Calculated properties

* clean TiN (100) facet, reaction Ru(dmbd)(CO)3 → Ru(CO)3* + dmbd* (Ru(dmbd)(CO)3 = tricarbonyl(2,3-dimethylbutadiene)ruthenium) at a full inhibitor layer of acetylacetone (enol) (bound by Hacac → C5H7O2* + ½ H2; 3.4 per nm²), less one molecule per cell,, at a gas pressure of 10 Pa, in a 1.78 nm² simulation cell: transition-state theory on r2SCAN+rVV10 (remark: not checked against measurements; from a constrained structure, not a true saddle; its electronic state is in doubt; the final products' energy is unknown; with estimated vibrations) log10 of the site-normalized net reaction rate in s⁻¹ at 150 °C, with competing channels neglected -28.1, log10 of the site-normalized net reaction rate in s⁻¹ at 250 °C, with competing channels neglected -23.4, log10 of the site-normalized net reaction rate in s⁻¹ at 350 °C, with competing channels neglected -20.2
* amorphous SiO₂ with 4.1 OH/nm², reaction O-H* + ZrCp(NMe2)3 → O-Zr(C5H5)(NMe2)2* + HNMe2 (with further changes of bonds; ZrCp(NMe2)3 = (cyclopentadienyl)tris(dimethylamido)zirconium), at a gas pressure of 10 Pa, in a 1.45 nm² simulation cell: transition-state theory on HSE06-D3(BJ)//r2SCAN+rVV10 (remark: r2SCAN+rVV10 missed its lab check on sticking probabilities; an upper limit; no saddle was found; one patch of a glass that a learned potential made; other bonds change too; the slab has a lower form) log10 of the site-normalized net reaction rate in s⁻¹ at 150 °C, with competing channels neglected 4.2, log10 of the site-normalized net reaction rate in s⁻¹ at 250 °C, with competing channels neglected 4.1, log10 of the site-normalized net reaction rate in s⁻¹ at 350 °C, with competing channels neglected 4.1, log10 of the site-normalized net reaction rate in s⁻¹ at 450 °C, with competing channels neglected 4.1
* amorphous TiO₂ with 4.1 OH/nm², reaction O-H* + RuO4 → O-RuO3(OH)*, at a gas pressure of 10 Pa, in a 1.46 nm² simulation cell: transition-state theory on ωB97M-V//r2SCAN+rVV10 (remark: r2SCAN+rVV10 missed its lab check on sticking probabilities; its electronic state is in doubt; one patch of a glass that a learned potential made; the product can fall back, so it assumes a further step that takes 1 s) log10 of the site-normalized net reaction rate in s⁻¹ at 150 °C, with competing channels neglected -19.2, log10 of the site-normalized net reaction rate in s⁻¹ at 250 °C, with competing channels neglected -18.2, log10 of the site-normalized net reaction rate in s⁻¹ at 350 °C, with competing channels neglected -17.5, log10 of the site-normalized net reaction rate in s⁻¹ at 450 °C, with competing channels neglected -16.9
* bare Ru(0001) surface, reaction Hf(OtBu)4 → Hf(OtBu)3* + OtBu* (Hf(OtBu)4 = tetrakis(tert-butoxo)hafnium) at a full inhibitor layer of (dimethylamino)trimethylsilane (bound by SiMe3(NMe2) → SiC5H14N* + ½ H2; 1.9 per nm²), less one molecule per cell,, at a gas pressure of 10 Pa, in a 1.57 nm² simulation cell: transition-state theory on rev-vdW-DF2//r2SCAN+rVV10 (remark: not checked against measurements; an unconfirmed saddle; the product can fall back, so it assumes a further step that takes 1 s; with estimated vibrations) log10 of the site-normalized net reaction rate in s⁻¹ at 150 °C, with competing channels neglected -19.5, log10 of the site-normalized net reaction rate in s⁻¹ at 250 °C, with competing channels neglected -19.1, log10 of the site-normalized net reaction rate in s⁻¹ at 350 °C, with competing channels neglected -18.9
* β-Si₃N₄(0001) with 6.0 OH/nm² and 6.0 NH/nm², reaction O-[C4H12NSi]* + Ru(EtCp)2 → O-Ru(EtCp)* + [C4H12NSi]EtCp (Ru(EtCp)2 = bis(ethylcyclopentadienyl)ruthenium) at a full inhibitor layer of bis(dimethylamino)dimethylsilane (bound by SiMe2(NMe2)2 + H* → SiC4H12N* + C2H7N; 2.0 per nm²), less one molecule per cell,, at a gas pressure of 10 Pa, in a 1.50 nm² simulation cell: transition-state theory on r2SCAN+rVV10 (remark: not checked against measurements; from a constrained structure, not a true saddle; the final products' energy is unknown; the slab has a lower form; with estimated vibrations) log10 of the site-normalized net reaction rate in s⁻¹ at 150 °C, with competing channels neglected -62.3, log10 of the site-normalized net reaction rate in s⁻¹ at 250 °C, with competing channels neglected -50.7, log10 of the site-normalized net reaction rate in s⁻¹ at 350 °C, with competing channels neglected -42.7
* bare Cu(111) surface, reaction C4H4N* + H2 → pyrrole + H* at a full inhibitor layer of pyrrole (bound by pyrrole → C4H4N* + ½ H2; 4.0 per nm²), at a gas pressure of 10 Pa, in a 1.48 nm² simulation cell: transition-state theory on rev-vdW-DF2//r2SCAN+rVV10 (remark: r2SCAN+rVV10 missed its lab check on layers' densities and losses; the loss may only thin the layer) log10 of the site-normalized net reaction rate in s⁻¹ at 150 °C, with competing channels neglected -7.1, log10 of the site-normalized net reaction rate in s⁻¹ at 250 °C, with competing channels neglected -5.2, log10 of the site-normalized net reaction rate in s⁻¹ at 350 °C, with competing channels neglected -3.9, log10 of the site-normalized net reaction rate in s⁻¹ at 450 °C, with competing channels neglected -3.0
* bare Mo(110) surface, reaction HfCp(NMe2)3 → Hf(NMe2)3* + C5H5* (HfCp(NMe2)3 = (cyclopentadienyl)tris(dimethylamido)hafnium), at a gas pressure of 10 Pa, in a 1.12 nm² simulation cell: transition-state theory on optB88-vdW//r2SCAN+rVV10 (remark: r2SCAN+rVV10 missed its lab check on sticking probabilities; a higher saddle may lie on the way; crowded by its periodic images; the saddle covers only part of the step; with estimated vibrations) log10 of the site-normalized net reaction rate in s⁻¹ at 150 °C, with competing channels neglected 3.0, log10 of the site-normalized net reaction rate in s⁻¹ at 250 °C, with competing channels neglected 4.0, log10 of the site-normalized net reaction rate in s⁻¹ at 350 °C, with competing channels neglected 3.9, log10 of the site-normalized net reaction rate in s⁻¹ at 450 °C, with competing channels neglected 3.5
* amorphous Al₂O₃ with 7.2 OH/nm², reaction O-H* + MoO2Cl2 → O-MoO2Cl* + HCl at a full inhibitor layer of isopropanol (bound by iPrOH + OH* → C3H7O* + H2O; 3.6 per nm²), less one molecule per cell,, at a gas pressure of 10 Pa, in a 1.11 nm² simulation cell: transition-state theory on optB88-vdW//r2SCAN+rVV10 (remark: not checked against measurements; one patch of a glass that a learned potential made; the slab has a lower form; with estimated vibrations) log10 of the site-normalized net reaction rate in s⁻¹ at 250 °C, with competing channels neglected 1.3, log10 of the site-normalized net reaction rate in s⁻¹ at 400 °C, with competing channels neglected 0.8, log10 of the site-normalized net reaction rate in s⁻¹ at 550 °C, with competing channels neglected 0.5